Simulation summary

Crystal  Symmetry  Case  Method  Remark  Result  measured
rhombohedral NaBiTi2O6  R3  +1.2% (0001) biaxial strain  PET-OMAD-S (machine-learned potential)  -  energy relative to the unstrained structure 3.218 meV/atom; mean in-plane normal stress in the tension-positive convention 3.611 GPa  -
orthorhombic TiCd3  Pmmn  -  revTPSS  -  density of states within about 0.2 eV of the Fermi energy 0.922 states/eV per atom  -
tetragonal CuHg2AlSe4  I-42m  -  GW (G0W0@HSE06)  -  theoretical E_g 0.84 eV  -
CdHgZn2Te4  Pm  +1.2% biaxial strain in the (001) plane  Stillinger-Weber (force field)  -  mean atomic volume 31.4 A^3/atom  -
thortveitite-type In2Si2O7  -  -  HSE06@PBE  -  theoretical E_g 4.65 eV  -
M-YNbO4  -  -1.5% (010) biaxial strain  HSE06  -  distance from niobium to the furthest atom in its first coordination sphere 1.907 Å; (010) out-of-plane strain 1.123 %  -
orthorhombic MgSn2ZnTe4  Pmm2  -  PBEsol  -  mean atomic volume 34.6 A^3/atom  -
cubic ordered PbSe0.5Te0.5  Fd-3m  -  MACE-MPA-0 (machine-learned potential)  -  mean atomic volume 32.8 A^3/atom  -
monoclinic VSnNbS6  Cm  -  rev-vdW-DF2  -  formation enthalpy -0.86 eV per atom  -
tetragonal MgLaAgGa2  I-4m2  -  TPSS  -  density of states within about 0.2 eV of the Fermi energy 0.497 states/eV per atom  -
tetragonal AgAlSiTe4  I-4  uniaxial strain ε = +1.6% along [001]  HSE06  -  length of lattice vector a 6.130 Å; unit cell dimension c 11.61 Å; theoretical density 5.127 g/cm^3; avg. NN distance r_NN 2.586 Å; smallest first-neighbour distance of silver 2.809 Å; distance from silver to the furthest atom in its first coordination sphere 2.809 Å  -
monoclinic C5FeO5  C2/c  -  HSE06+D3  -  electron effective mass m* 3.32 m_e  -
AcCuTeO6  P312  -  PBEsol+SOC  -  maximum atom-resolved spin moment 0.882 Bohr magnetons; max. abs. orbital moment on a single atom 0.081 Bohr magnetons  -
monoclinic CuBi2S3F  P21/m  -  r2SCAN-L  doubtful: the gap is so narrow that the bands may be crossed or inverted  theoretical minimum direct band gap 0.230 eV  -
tetragonal SbOCl  P4/nmm  -  PBEsol  -  formation enthalpy -1.25 eV per atom  SbOCl (P21/c): formation enthalpy = -374 kJ/mol (298.15 K)
rhombohedral Zn3Al2S5Se  R3  +2% (0001) biaxial strain  PBEsol  -  mean atomic volume 21.4 A^3/atom  -
monoclinic C2H4As4  Cc  -  rVV10  -  theoretical E_g 1.39 eV  -
hexagonal ZrPdGa  P63/mmc  -  PET-OMat-S (machine-learned potential)  -  mean atomic volume 17.3 A^3/atom  -
rhombohedral Sc4AgNi2Hg  R-3m  -  HSE06  -  density of states within about 0.2 eV of the Fermi energy 0.523 states/eV per atom  -
tetragonal BaAg2PbSi  I4mm  -  LDA  -  mean atomic volume 23.4 A^3/atom  -
trigonal In3BN2P2  P3m1  under an applied pressure of 6 GPa  AM05  -  mean atomic volume 16.2 A^3/atom  -
AgScTe2  I-42d  -  PBEsol  -  mean atomic volume 32.5 A^3/atom  -
tetragonal BaLi2GeS4  I-42m  -  HSE06  -  electron effective mass m* 0.42 m_e  -
CdBeSSe  R3m  -  r2SCAN  -  harmonic average of the effective mass of holes over crystal directions 0.424 m_e  -